Computed values

At the BLYP level, AgAu4Sb [P-6m2, No. 187] shows a calculated energy band gap of 0.00 eV.